PBEsol run on Heusler LiPd2Ga finished: formation enthalpy = -0.70 eV atom⁻¹
r2SCAN run on LaCu3Ga2 (space group Cmmm, #65) finished: formation enthalpy = -0.40 eV atom⁻¹